Calculated properties

Within LAK ΔSCF on r2SCAN geometries, an In atom (neighbours O at 2.14, 2.20, 2.21, 2.29 and 2.34 Å; H at 1.81 Å; nearest metal Zn at 2.96 Å; 1.81 Å from the defect) at interstitial H (charge -1; as H on metal; nearest metals In at 1.8 Å, In at 2.3 Å, In at 2.4 Å, Zn at 2.7 Å and In at 3.4 Å) in non-crystalline In–Ga–Zn oxide with [In]:[Ga]:[Zn] = 5:1:3 (remark: not checked against measurements; a learned potential made the glass; usually not the lowest form at this charge; includes a lasting rearrangement of the glass; without the cell's charged background, about 0.2 eV higher per unit of positive charge) is found to have an In 3d BE shift vs. mean In BE of the defect-free film of 0.00 eV. Within r2SCAN ΔSCF, the metal atom (of those within 4 Å) whose 1s level changes most at interstitial H (charge +1) in non-crystalline In–Ga–Zn oxide with [In]:[Ga]:[Zn] = 5:1:6 (remark: not checked against measurements; a learned potential made the glass; without the cell's charged background, about 0.2 eV higher per unit of positive charge; some sites include a lasting rearrangement of the glass) is found to have an In 3d core-level shift (CLS) averaged over 8 In sites and referenced to the mean In binding energy in the defect-free film of 0.41 eV, a lowest In 3d binding energy shift among 8 In sites with respect to the In average in the defect-free film of 0.08 eV, an In 3d core-level binding energy shift relative to the In average in the defect-free film (maximum over 8 sites where the atom is In) of 0.94 eV, a Zn 2p core-level shift (CLS) averaged over 8 Zn sites and referenced to the mean Zn binding energy in the defect-free film of 0.17 eV, a lowest Zn 2p binding energy shift among 8 Zn sites with respect to the Zn average in the defect-free film of -0.54 eV and a Zn 2p core-level binding energy shift relative to the Zn average in the defect-free film (maximum over 8 sites where the atom is Zn) of 0.60 eV. Within HSE06 ΔSCF on r2SCAN geometries, an In atom (with a share of the trapped electrons; neighbours O at 2.14, 2.19, 2.22, 2.29 and 2.53 Å; nearest metal Zn at 2.85 Å; 1.84 Å from the defect) at an O vacancy (charge 0; the missing O was bonded to 3 In and 1 Zn; nearest metals In at 1.8 Å, In at 2.0 Å, Zn at 2.1 Å, In at 2.6 Å and Ga at 3.3 Å) in amorphous In-Ga-Zn oxide (In:Ga:Zn = 2:1:1) (remark: not checked against measurements; a learned potential made the glass) is found to have an In 3d BE shift vs. mean In BE of the defect-free film of -0.65 eV. Within r2SCAN ΔSCF, an In atom (neighbours O at 2.12, 2.14, 2.21, 2.28 and 2.37 Å; H at 1.82 Å; nearest metal Zn at 3.06 Å; 1.82 Å from the defect) at interstitial H (charge -1; as H on metal; nearest metals In at 1.8 Å, In at 2.0 Å, Ga at 2.1 Å, In at 2.6 Å and In at 3.5 Å) in non-crystalline In–Ga–Zn oxide with [In]:[Ga]:[Zn] = 4:2:3 (remark: not checked against measurements; a learned potential made the glass; usually not the lowest form at this charge; without the cell's charged background, about 0.2 eV higher per unit of positive charge) is found to have an In 3d BE shift vs. mean In BE of the defect-free film of -0.23 eV. Within LAK ΔSCF on r2SCAN geometries, an In atom (neighbours O at 2.05, 2.10, 2.14, 2.16, 2.41 and 2.60 Å; nearest metal Zn at 2.91 Å; 3.26 Å from the defect) at interstitial H (charge +1; as a hydroxyl; nearest metals Zn at 2.3 Å, In at 2.5 Å, Zn at 2.8 Å, In at 2.9 Å and Zn at 3.1 Å) in a-InGaZnO₄ model prepared by cooling at 270 K/ps (remark: not checked against measurements; a learned potential made the glass; without the cell's charged background, about 0.2 eV higher per unit of positive charge) is found to have an In 3d BE shift vs. mean In BE of the defect-free film of 0.23 eV. Within PBEsol ΔSCF on HSE06 geometries, an In atom (bonded to 4 O at 1.95 to 2.20 Å; 3.1 Å from the defect's centre; 0.7 Å into the amorphous SiO2 from the interface) at an O vacancy with added H (charge +3; 1.2 Å into the amorphous InGaZnO4 from the interface) in a stack of amorphous SiO₂/amorphous InGaZnO₄ heterostructure (remark: atoms' shifts narrowly missed their lab check; one small model of the interface; includes a wider rearrangement of the stack; atoms move off their sites; the passivant doesn't stay bonded at the defect; a final state kept from drawing electrons into an empty level; includes this model's interface dipole) is found to have an In 3d BE shift (reference: mean peak position inside the amorphous InGaZnO₄, defect absent) of 1.70 eV, an In 3d initial-state shift with respect to the average binding energy in the interior of the amorphous InGaZnO₄ without the defect of 1.49 eV and an In 3d final-state shift, referenced to the mean peak position in the interior of the pristine amorphous InGaZnO₄ of 0.21 eV. Within LAK ΔSCF on r2SCAN geometries, an In atom (with a share of the trapped electrons; neighbours O at 2.11, 2.14 and 2.15 Å; nearest metal Zn at 2.52 Å; 3.75 Å from the defect) at interstitial H (charge -1; as a hydroxyl; nearest metals Ga at 2.7 Å, Zn at 2.7 Å, In at 2.9 Å, In at 2.9 Å and In at 3.1 Å) in amorphous In-Ga-Zn oxide (In:Ga:Zn = 2:2:1) (remark: not checked against measurements; a learned potential made the glass; metals trap two of the electrons, and in HSE06 such forms are almost never as stable as charge +1; without the cell's charged background, about 0.2 eV higher per unit of positive charge) is found to have an In 3d BE shift vs. mean In BE of the defect-free film of -0.43 eV. Within r2SCAN ΔSCF, an In atom (with a share of the trapped electrons; neighbours O at 2.11, 2.13, 2.31 and 2.50 Å; nearest metal In at 2.92 Å; 2.64 Å from the defect) at interstitial H (charge -1; as a hydroxyl; nearest metals In at 2.5 Å, In at 2.6 Å, In at 2.6 Å, Ga at 2.9 Å and In at 3.0 Å) in non-crystalline In–Ga–Zn oxide with [In]:[Ga]:[Zn] = 1:2:1 (remark: not checked against measurements; a learned potential made the glass; it may ionize in a larger cell; metals trap two of the electrons, and in HSE06 such forms are almost never as stable as charge +1; includes a lasting rearrangement of the glass; without the cell's charged background, about 0.2 eV higher per unit of positive charge) is found to have an In 3d BE shift vs. mean In BE of the defect-free film of -0.48 eV. An In atom (neighbours O at 2.09, 2.10, 2.12, 2.16 and 2.22 Å; nearest metal Zn at 3.12 Å; 2.29 Å from the defect) at an O vacancy (charge +2; the missing O was bonded to 4 In; nearest metals In at 2.3 Å, In at 2.3 Å, In at 2.5 Å, In at 2.6 Å and Ga at 3.7 Å) in non-crystalline In–Ga–Zn oxide with [In]:[Ga]:[Zn] = 4:1:1 was studied in r2SCAN ΔSCF (remark: not checked against measurements; a learned potential made the glass; without the cell's charged background, about 0.2 eV higher per unit of positive charge), where its In 3d BE shift vs. mean In BE of the defect-free film equals 0.43 eV. Within r2SCAN ΔSCF, an In atom (with a share of the trapped electrons; neighbours O at 2.13, 2.25, 2.26 and 2.40 Å; nearest metal In at 2.89 Å; 1.94 Å from the defect) at an O vacancy holding one H (charge -1; as H on metal; the missing O was bonded to 3 In; nearest metals In at 1.9 Å, In at 2.0 Å, In at 2.4 Å, In at 2.7 Å and Zn at 4.0 Å) in amorphous ternary oxide containing indium and zinc in a mole ratio of 5 to 1 (remark: not checked against measurements; a learned potential made the glass; the structure isn't a minimum in HSE06; it may ionize in a larger cell; metals trap two of the electrons, and in HSE06 such forms are almost never as stable as charge +1; without the cell's charged background, about 0.2 eV higher per unit of positive charge) is found to have an In 3d BE shift vs. mean In BE of the defect-free film of -0.38 eV. Within HSE06 ΔSCF on r2SCAN geometries, an In atom (neighbours O at 2.05, 2.19, 2.23, 2.24 and 2.37 Å; H at 1.78 Å; nearest metal Zn at 3.14 Å; 1.78 Å from the defect) at interstitial H (charge -1; as H on metal; nearest metals In at 1.8 Å, In at 2.0 Å, In at 2.9 Å, Zn at 3.0 Å and Zn at 3.0 Å) in non-crystalline In–Ga–Zn oxide with [In]:[Ga]:[Zn] = 1:1:2 (remark: not checked against measurements; a learned potential made the glass; usually not the lowest form at this charge; includes a lasting rearrangement of the glass; without the cell's charged background, about 0.2 eV higher per unit of positive charge) is found to have an In 3d BE shift vs. mean In BE of the defect-free film of -0.84 eV. An In atom (bonded to 5 O at 2.03 to 2.31 Å; 3.1 Å from the defect's centre; 2.4 Å into the amorphous InGa3Zn2O8 from the interface) at an O vacancy with added 2 H (charge +4; 0.7 Å into the amorphous InGa3Zn2O8 from the interface) in a stack of amorphous Al₂O₃/amorphous InGa₃Zn₂O₈ heterostructure was studied in r2SCAN ΔSCF on HSE06 geometries (remark: atoms' shifts narrowly missed their lab check; one small model of the interface; includes a wider rearrangement of the stack; the passivant doesn't stay bonded at the defect), where its In 3d BE shift (reference: mean peak position inside the amorphous InGa₃Zn₂O₈, defect absent) equals 0.89 eV. An In atom (bonded to 4 O at 2.04 to 2.12 Å; 6.2 Å into the amorphous In3GaZn2O8 from the interface) in a stack of amorphous HfO₂/amorphous In₃GaZn₂O₈ heterostructure was studied in r2SCAN ΔSCF on HSE06 geometries (remark: atoms' shifts narrowly missed their lab check; one small model of the interface), where its In 3d BE shift (reference: mean peak position inside the amorphous In₃GaZn₂O₈ film) equals -0.13 eV. Within LAK ΔSCF on r2SCAN geometries, an In atom (with a share of the trapped electrons; neighbours O at 2.03, 2.17 and 2.17 Å; nearest metal In at 2.67 Å; 4.28 Å from the defect) at interstitial H (charge -1; as a hydroxyl; nearest metals Zn at 2.5 Å, Ga at 2.6 Å, Zn at 2.6 Å, Zn at 2.6 Å and In at 2.7 Å) in non-crystalline In–Ga–Zn oxide with [In]:[Ga]:[Zn] = 3:1:2 (remark: not checked against measurements; a learned potential made the glass; it may ionize in a larger cell; metals trap two of the electrons, and in HSE06 such forms are almost never as stable as charge +1; includes a lasting rearrangement of the glass; without the cell's charged background, about 0.2 eV higher per unit of positive charge) is found to have an In 3d BE shift vs. mean In BE of the defect-free film of -0.36 eV. An In atom (neighbours O at 2.10, 2.13, 2.13, 2.17 and 2.19 Å; nearest metal Ga at 2.98 Å; 2.29 Å from the defect) at an O vacancy (charge +2; the missing O was bonded to 1 In, 1 Ga and 1 Zn; nearest metals In at 2.3 Å, Zn at 2.5 Å, Ga at 2.7 Å, In at 3.4 Å and In at 3.5 Å) in non-crystalline In–Ga–Zn oxide with [In]:[Ga]:[Zn] = 1:1:4 was studied in HSE06 ΔSCF on r2SCAN geometries (remark: not checked against measurements; a learned potential made the glass; without the cell's charged background, about 0.2 eV higher per unit of positive charge), where its In 3d BE shift vs. mean In BE of the defect-free film equals 0.36 eV. A complex of a lithium interstitial and indium at a substitutional site in diamond cubic silicon (space group No. 227) (charge 0, atom: In with 4 Si at 2.46 to 2.57 Å and 1 Li at 2.50 Å, part of the defect) was studied in PBEsol ΔSCF on r2SCAN geometries (remark: such values missed their lab check, which had only other elements; one k-point can split like atoms by about 0.3 eV), where its ΔEB(In 3d) relative to In_Si (q = -1) equals 0.53 eV.